PBEsol gives GaN2STi4 [P-6m2] (using the Ti4GaC2S cell parameters) a resistivity at 300 K of 31.8 μΩ cm.